{"compound": "gas-phase oxidative addition Rh(C2H4)Cp + H2S → RhH(C2H4)Cp(SH)", "method": "ωB97X-D3(BJ)", "S-H distance (broken bond, in the product) [Å]": 2.50, "S-H Mayer bond order (broken bond, in the product)": 0.06, "Rh-S distance (new bond in the product) [Å]": 2.32, "Rh-S Mayer bond order (new bond in the product)": 0.93, "Rh-H distance (new bond in the product) [Å]": 1.53, "Rh-H Mayer bond order (new bond in the product)": 0.81}
{"compound": "the gas-phase oxidative addition RhCp(CO) + H2S → RhHCp(SH)(CO)", "method": "ωB97X-D3(BJ)", "S-H distance (broken bond, in the product) [Å]": 2.62, "S-H Mayer bond order (broken bond, in the product)": 0.04, "Rh-S distance (new bond in the product) [Å]": 2.33, "Rh-S Mayer bond order (new bond in the product)": 0.95, "Rh-H distance (new bond in the product) [Å]": 1.54, "Rh-H Mayer bond order (new bond in the product)": 0.85}
{"compound": "the gas-phase oxidative addition Ru(dmbd)(CO)2 + H2S → RuH(dmbd)(SH)(CO)2", "system": "dmbd: 2,3-dimethylbutadiene", "method": "ωB97X-D3(BJ)", "remark": "a species has a lower, rearranged form; the path may end in a higher isomer of the product", "S-H distance (broken bond, in the product) [Å]": 4.00, "S-H Mayer bond order (broken bond, in the product)": 0.03, "Ru-S distance (new bond in the product) [Å]": 2.46, "Ru-S Mayer bond order (new bond in the product)": 0.88, "Ru-H distance (new bond in the product) [Å]": 1.60, "Ru-H Mayer bond order (new bond in the product)": 0.77}